First-principles data

DFT-PBEsol predicts that the Ru_Hf defect in scheelite-type HfGeO4 (with 12.5% ruthenium) has a net spin moment of the cell of 2 μB.
DD-r2SCANH predicts that the neutral Va_Br defect (1-fold site) in VS2N3Br2 (P-1, No. 2) (cell size N_atoms = 32) has a net spin moment of the cell of 1 μB and a largest spin moment on one atom of 1.184 μB.
DFT-PBEsol predicts that a neutral As-on-Al antisite (site 1 of 5) in GaAl5As5Sb (P3m1) (48-atom cell) (remark: doubtful) has a net spin moment of the cell of 0.159 μB and a largest spin moment on one atom of 0.017 μB.
DFT (LDA) gives the Ti_Al defect in ordered AlP0.75As0.25 (I-42m, No. 121) (site fraction 1/16) a net spin moment of the cell of 0.998 μB and a largest spin moment on one atom of 0.740 μB.
DFT-r2SCAN gives the neutral v_Te defect (next to 1 In, 2 La and 3 Sr) in Sr2LaInTe4 (P2/m, No. 10) (cell size N_atoms = 32) (remark: doubtful: the moment doesn't fit the electron count, so bands are partly filled on this k-mesh) a net spin moment of the cell of 0.669 μB and a largest spin moment on one atom of 0.095 μB.
DFT (LDA) predicts that the Ge_P defect in KNbP2O8 (C2/c, No. 15) (site fraction 1/8) has a net spin moment of the cell of 1 μB.
DFT-r2SCAN predicts that the neutral v_Sn defect in Sr6SiSn2 (P31m, No. 157) (cell size N_atoms = 27) has a net spin moment of the cell of 2 μB and a largest spin moment on one atom of 0.080 μB.
EV93 predicts that Mn substituting for Cr in CrF5 (Pbcm) (1 in 4) has a net spin moment of the cell of 5.001 μB and a largest spin moment on one atom of 2.045 μB.
MS-PBEl predicts that the neutral v_As defect (site 3 of 3) in In5AlAs6 (P31m, No. 157) (cell size N_atoms = 36) (remark: doubtful) has a net spin moment of the cell of 0.248 μB and a largest spin moment on one atom of 0.021 μB.
DFT-PBEsol gives the neutral Va_V defect (site 4 of 5) in V5O12 (P1, No. 1) (cell size N_atoms = 34) (remark: doubtful: the cell, or its vacuum, may be too small for this result) a net spin moment of the cell of 3 μB and a largest spin moment on one atom of 1.682 μB.
r2SCAN+rVV10 predicts that the Zn_Co defect in AuCoO2 (P6_3/mmc, No. 194) (site fraction 1/8) (remark: doubtful: the moment doesn't fit the electron count, so bands are partly filled on this k-mesh) has a net spin moment of the cell of 0.749 μB and a largest spin moment on one atom of 0.057 μB.
DFT-r2SCAN predicts that the C_O defect in low cristobalite (SiO2) (with 12.5% carbon) has a net spin moment of the cell of 2 μB and a largest spin moment on one atom of 1.047 μB.
r2SCAN+D3(BJ)-ATM gives the neutral H_i defect in Fr2CdSe2 (Ibam, No. 72) (cell size N_atoms = 30) a net spin moment of the cell of 1 μB and a largest spin moment on one atom of 0.731 μB.
DFT-r2SCAN predicts that the neutral v_Rb defect in RbLaS2 (R-3m, No. 166) (cell size N_atoms = 28) (remark: doubtful: the moment doesn't fit the electron count, so bands are partly filled on this k-mesh) has a net spin moment of the cell of 0.836 μB and a largest spin moment on one atom of 0.056 μB.
TM gives the Ta_In defect in zinc-blende InSb (site fraction 1/16) (remark: doubtful: the moment doesn't fit the electron count, so bands are partly filled on this k-mesh) a net spin moment of the cell of 1.75 μB and a largest spin moment on one atom of 0.995 μB.
r2SCAN+D3(BJ)-ATM predicts that the neutral v_Cs defect in ordered Cs0.5Rb0.5C (Pnma, No. 62) (cell size N_atoms = 32) has a net spin moment of the cell of 1 μB and a largest spin moment on one atom of 0.039 μB.